DFT results

We ran r2SCAN on Cr3GeN in P-4m2 and found that its formation enthalpy is -0.30 eV/atom.
We ran r2SCAN on Mg14GaSb in Amm2 and found that its formation enthalpy is -0.03 eV/atom.
When Rb2Na2SI2 in I4/mmm is calculated with r²SCAN+rVV10, the formation enthalpy is -1.45 eV/atom.
When K6EuI8 in Fm-3m is calculated with r²SCAN+rVV10, the formation enthalpy is -1.72 eV/atom.
When Sr5Zn3 in I4/mcm is calculated with r2SCAN, the formation enthalpy is -0.14 eV/atom.
When C8H8ClN3S in P-1 is calculated with r²SCAN+rVV10, the formation enthalpy is -0.03 eV/atom.
When LiHoP4O12 in C2/c is calculated with r2SCAN, the formation enthalpy is -2.68 eV/atom.
When CrVO4-III is calculated with r²SCAN+U, the formation enthalpy is -2.37 eV/atom.
We ran r2SCAN on Zr2Co2Si in C2/c and found that its formation enthalpy is -0.51 eV/atom.
We ran r²SCAN+rVV10 on CH2N5Rb in Pnma and found that its formation enthalpy is -0.22 eV/atom.
We ran r2SCAN on Pt8Ag in P-31m and found that its formation enthalpy is 0.02 eV/atom.
We ran r2SCAN on Rb3AsF6 in R3 and found that its formation enthalpy is -2.66 eV/atom.